compound  system  functional  result
the transition state of the gas-phase protolysis Ru(EtCp)(dmpd) + N2H4 → Ru(NH2NH)(dmpd) + EtCpH  singlet path; EtCpH: 1-ethylcyclopentadiene, dmpd: 2,4-dimethylpentadienyl  ωB97X-D3(BJ)  d(Ru–C) of the breaking bond 2.46 Å; Ru-C Mayer bond order (breaking bond) 0.80; d(H–N) of the breaking bond 1.31 Å; H-N Mayer bond order (breaking bond) 0.37; Ru-N distance (forming bond) 2.05 Å; MBO(Ru···N) for the bond being formed 0.96
gaseous Ru(CO)5  -  PBE0-D3(BJ)  R(Ru-C), central atom-ligand 1.942 Å; intrinsic atomic orbital charge on the central Ru 0.52 e; q_Bader(Ru), central atom 0.72 e
gaseous RuMeF⁺  quartet, cation of: fluoro(methyl)ruthenium  ωB97X-D3(BJ)  R_Ru–C 1.981 Å; R_Ru–F 1.797 Å; angle C-Ru-F 106 °
transition state of the gas-phase reaction RuCp2 + Si(OH)4 → Ru(OSi(OH)3)Cp + CpH  singlet path; second reactant: a molecular model of a silanol, in a model with no Si-H; surface modeled: silica  ωB97X-D3(BJ)  d(Ru–C) of the breaking bond 2.19 Å; Ru-C Mayer bond order (breaking bond) 1.30; d(H–O) of the breaking bond 1.29 Å; H-O Mayer bond order (breaking bond) 0.31; Ru-O distance (forming bond) 2.12 Å; MBO(Ru···O) for the bond being formed 0.36
the gas-phase reaction Ru(C2H5)Cp(CO)2 + SiH3OH → Ru(OSiH3)Cp(CO)2 + C2H6  second reactant: a molecular model of a lone silanol, in its smallest model; surface modeled: silica  ωB97X-D3(BJ)  reacting Ru-C bond length in reactant 1 2.13 Å; Mayer bond order of the reacting Ru-C bond in the first reactant 0.91; Ru partial charge in the first reactant (Hirshfeld scheme) 0.33 e; H–O bond length (reacting bond, second reactant) 0.96 Å; Mayer bond index for the H-O bond that reacts in the second reactant 0.94
the transition state of the gas-phase ligand exchange Ru(C2H5)Cp(CO)2 + Al(CH3)2Cl → RuCpCl(CO)2 + Al(C2H5)(CH3)2  singlet path  ωB97X-D3(BJ)  d(Ru–C) of the breaking bond 3.00 Å; Ru-C Mayer bond order (breaking bond) 0.16; d(Al–Cl) of the breaking bond 2.27 Å; Al-Cl Mayer bond order (breaking bond) 0.69; Ru-Cl distance (forming bond) 3.00 Å; MBO(Ru···Cl) for the bond being formed 0.27
the reactant complex of the gas-phase reaction Ru(C2H5)Cp(CO)2 + cyclo[OSiH2OSiH2OSiH2OSiH2] → Ru(OSiH2OSiH2OSiH2OSiH2CH2CH3)Cp(CO)2  singlet; second reactant: a molecular model of a siloxane ring of four Si; surface modeled: silica  ωB97X-D3(BJ)  Ru–C distance (bond broken in the reaction) 2.13 Å; ruthenium-carbon bond order from Mayer analysis for the bond that the reaction breaks 0.91; Si–O distance (bond broken in the reaction) 1.63 Å; silicon-oxygen bond order from Mayer analysis for the bond that the reaction breaks 1.10; Ru–O distance (bond formed in the reaction) 4.18 Å; Mayer bond order of the Ru–O bond formed in the reaction 0.00
transition state of the gas-phase silylation Ru(C2H5)Cp(CO)2 + SiHCl3 → Ru(SiCl3)Cp(CO)2 + C2H6  reaction path with 2S+1 = 1  ωB97X-D3(BJ)  d(Ru–C) of the breaking bond 2.21 Å; Ru-C Mayer bond order (breaking bond) 0.81; d(H–Si) of the breaking bond 1.90 Å; H-Si Mayer bond order (breaking bond) 0.29; Ru-Si distance (forming bond) 2.33 Å; MBO(Ru···Si) for the bond being formed 0.88
reactant complex of the gas-phase reaction RuCp2 + SiH(OSiH3)3 → RuHCp + Si(OSiH3)3(cyclo[CHCHCHCHCH])  singlet; second reactant: a molecular model of a hydride; surface modeled: silica  ωB97X-D3(BJ)  Ru–C distance (bond broken in the reaction) 2.09 Å; ruthenium-carbon bond order from Mayer analysis for the bond that the reaction breaks 1.76; Si–H distance (bond broken in the reaction) 1.88 Å; silicon-hydrogen bond order from Mayer analysis for the bond that the reaction breaks 0.36; Ru–H distance (bond formed in the reaction) 1.62 Å; Mayer bond order of the Ru–H bond formed in the reaction 0.56
gaseous Ru(CO)2(PMe3)⁻  doublet, anion of: dicarbonyl(trimethylphosphine)ruthenium  ωB97X-D3(BJ)  distance from central Ru to ligand C 1.854 Å; R_Ru–P 2.201 Å; C-Ru-C bond angle 125 °; angle C-Ru-P 91 °
reactant complex of the gas-phase reaction RuCp2 + C6H5OH → Ru(OC6H5)Cp + CpH  singlet; second reactant: a molecular model of a phenolic hydroxyl; surface modeled: an oxidised carbon mask, or a resist  ωB97X-D3(BJ)  Ru–C distance (bond broken in the reaction) 2.16 Å; ruthenium-carbon bond order from Mayer analysis for the bond that the reaction breaks 2.49; H–O distance (bond broken in the reaction) 0.97 Å; hydrogen-oxygen bond order from Mayer analysis for the bond that the reaction breaks 0.91; Ru–O distance (bond formed in the reaction) 3.58 Å; Mayer bond order of the Ru–O bond formed in the reaction 0.00
gas-phase reaction Ru(cyclo[CHCHCHCHN])(EtCp) + SiH(NH2)3 → RuH(cyclo[CHCHCHCHN]) + Si(NH2)3(cyclo[C(CH2CH3)CHCHCHCH])  second reactant: a molecular model of a hydride on nitride; surface modeled: silicon nitride  ωB97X-D3(BJ)  reacting Ru-C bond length in reactant 1 2.16 Å; Mayer bond order of the reacting Ru-C bond in the first reactant 2.51; Ru partial charge in the first reactant (Hirshfeld scheme) 0.31 e; Si–H bond length (reacting bond, second reactant) 1.49 Å; Mayer bond index for the Si-H bond that reacts in the second reactant 0.95; charge on the silicon centre in the second reactant by Hirshfeld partitioning 0.42 e